Computed values

rhombohedral ordered Ga$_{1.5}$Al$_{0.5}$O$_3$ (R3), under biaxial strain of +1.6% in the (0001) plane, other dimensions fixed by r2SCAN (remark: doubtful) => E(ε) − E(0) 9.321 meV/atom
Pb2HfRuO6 (Fm-3m), +2.25% uniaxial strain along [110] by PBEsol => net magnetization 0.2 μB/atom
tetragonal Sn$_2$GeSiO$_8$ (I-4) by PBE (remark: doubtful) => harmonic average of the effective mass of holes over crystal directions 0.852 m₀
ScAlN2 (R-3m) by PBEsol => unit-cell parameter a 3.032 Å, lattice parameter c 14.68 Å, crystallographic density D$_x$ 4.261 g/cm3, mean nearest-neighbour (NN) spacing 2.111 Å